DFT results

Crystal  Case  Theory  Remark  σ_peak (O K-edge absorption, 1st of 3 peaks) [Mb]  O K-edge XAS intensity at the top of peak 2 of 3 (as a cross section) [Mb]  Oxygen K-edge X-ray absorption cross section at peak 3 of 3 [Mb]
InGaZnO4 with an amorphous structure  O atom (neighbours Ga at 1.91 Å (which has 5 O), In at 2.16 Å (5 O), In at 2.17 Å (5 O), In at 2.22 Å (6 O)), pristine structure from quench run 4, 1 eV line broadening, absolute energy scale set by the measured peak of ZnO  r²SCAN with a full core hole  not checked against measurements; a learned potential made the glass  1.16  0.79  0.50